| Compound | Symmetry | Case | observed | Theory | Result |
|---|---|---|---|---|---|
| CaGe(BO₃)₂ | R3̄ | - | - | r²SCAN | mean atomic volume 10.0 A^3/atom |
| Mg₂ScAsSe₂ | P3m1 | (011̄2) slab | - | r2SCAN+rVV10 | surface energy σ 0.63 J m-2 |
| LiLuZn₂Te₄ | R3m | - | - | r2SCAN+rVV10 | formation enthalpy -0.96 eV atom⁻¹ |
| MgZnTeSe | R3m | - | - | DD-r2SCANH with spin-orbit coupling | smallest vertical gap relative to the band gap Eg, both from DD-r2SCANH 0.00 eV |
| CaLa₃Rh₄O₁₄ | Pmma | - | - | r2SCAN+DMFT at 600 K | relative resistivity variation (assumed scattering rate 1/τ → 0.1/τ) 36 %; paramagnetic-state electron thermal conductivity at 600 K from dynamical mean-field theory 3.6 W/(m K) |
| Co₃Cu | Pm3̄m | - | - | r²SCAN | mass density 9.05 g/cc; energy above the convex hull of competing phases 91 meV per atom; cohesive energy 4.43 eV atom⁻¹; Fermi-level density of states 0.75 per eV per atom |
| Ga₂Si₃Se₂ | P3̄m1 | - | - | HSE06 | calculated smallest direct band-gap energy Eg,dir 1.57 eV |
| TaRu₂Cd | Fm3̄m | - | - | r2SCAN+rVV10 | mean atomic volume 15.6 A^3/atom |
| zinc tantalate (ZnTa₂O₆) | R3 | - | ZnTa2O6 (Pbcn): band gap = 4.36 eV | r2SCANh | calculated smallest direct band-gap energy Eg,dir 4.82 eV; calculated Eg (with SOC) 4.64 eV; mass density 8.02 g/cc; energy above the convex hull of competing phases 46 meV per atom |
| Mo₃Sb | Pm3̄n | - | - | r2SCAN+rVV10 | mass density 10.40 g/cc; cohesive energy 5.12 eV atom⁻¹; Fermi-level density of states 0.58 per eV per atom |
| ZrTiTe₄ | P2/m | - | - | G0W0@r2SCAN | G0W0 quasiparticle lifetime of electrons 2 eV above the Fermi level 3.5 fs; electron λ_inel (2 eV, G₀W₀) 0.6 nm; electron λ_inel (5 eV, G₀W₀) 1.3 nm; τh at 2 eV (G₀W₀) 7.0 fs; inelastic scattering length of holes at 2 eV in the G0W0 approximation 2.5 nm |
| HfTaGeAs₃ | Pmm2 | - | - | PBEsol | mass density 10.35 g/cc; energy above the convex hull of competing phases 49 meV per atom; Fermi-level density of states 0.27 per eV per atom |
| Sr₄TiTa₃O₁₂ | Im3̄m | - | - | r²SCAN | G 98 GPa; Young's modulus 252 GPa |
| magnesium aluminate spinel | - | - | density = 3.58 g/cm³ (spinel, transparent ceramic) | HSE06 | calculated smallest direct band-gap energy Eg,dir 7.22 eV; mass density 3.59 g/cc; energy above the convex hull of competing phases -47 meV per atom |
| In₄SeS₄ | I4/m | - | - | PBEsol | mean atomic volume 22.5 A^3/atom |
| CaYIr₃Pt | R3m | spin-orbit: if heavy | - | Eliashberg theory (on r2SCAN's linear response, with PBEsol's spin-orbit correction) | clean-limit coherence length (r2SCAN, with any SOC correction) 211 nm; superconducting gap variation across the Fermi surface (r2SCAN, SOC-corrected where applicable) 65 %; electron–phonon coupling constant times mean square phonon energy (r2SCAN, including any spin–orbit correction) 90 meV² |